Calculated properties

We ran DD-PBE0 on HSE06 geometries on the Ti_Ga-Al_Ga complex in monoclinic Ga2O3 (charge 0, spin 1/2, on the Ga site with 6 O at a mean 2.00 Å and the Ga site with 6 O at a mean 2.00 Å, about C1 symmetry, nucleus: Ga with 4 O at 1.83 to 1.86 Å, 3.46 Å from the atom with the most spin) (remark: rough, as it's sensitive to the k-mesh; the isotropic part lacks core polarization) and found that its isotropic ⁶⁹Ga hyperfine coupling a is 7.60 MHz and its axial ⁶⁹Ga hyperfine coupling b (A∥ = a + 2b) is 0.57 MHz.

We ran rev-vdW-DF2 on the band of the rock of CH3 bonded to N (mixed with the antisymmetric N-C stretch of CH3 bonded to N; the 2nd highest in wavenumber of 4 such; 13 modes per cell) at the reacting site after the step Ta(NMe2)5 → Ta(NMe2)4* + NMe2* on clean (0001) surface of ruthenium (1.0 nm² cell) (remark: not checked against measurements; the product may have lower forms) and found that its infrared intensity (per cell, field normal to the surface) is 1.5 km/mol.